Simulation summary

Formula, Case, Theory, Remark, ²H quadrupole coupling C_Q (eQV_zz/h) [MHz], Asymmetry parameter η of the electric field gradient tensor
amorphous-phase InGaZnO₄, "H atom (of a hydroxyl; nearest O at 0.965 and 2.32 Å; its O has Zn at 1.97 Å (which has 4 O), Zn at 2.05 Å (5 O)) at interstitial H (charge -1; as a hydroxyl; nearest metals Zn at 2.3 Å, Zn at 2.5 Å, Ga at 2.6 Å, Zn at 2.6 Å and Ga at 2.7 Å)", r2SCAN, "such values missed their lab check, which had only other elements; a learned potential made the glass; metals trap two of the electrons, and in HSE06 such forms are almost never as stable as charge +1", 0.300, 0.06